DFT results

We ran r²SCAN+rVV10 on ScC3Bi4 in P3, #143 and found that its total density of states (TDOS) at EF is 0.17 per eV per atom.

We ran r²SCAN+rVV10 on Ti2Ni4P3 in Pm and found that its total density of states (TDOS) at EF is 0.52 per eV per atom.

When BiSnLa2 in Cmcm, #63 is calculated with r2SCAN, the total density of states (TDOS) at EF is 0.50 per eV per atom.

When RuCa3 in R-3m, #166 is calculated with r2SCAN, the total density of states (TDOS) at EF is 0.60 per eV per atom.

We ran r2SCAN on Al2Ni3Fe in P-3m1, #164 and found that its total density of states (TDOS) at EF is 0.623 per eV per atom.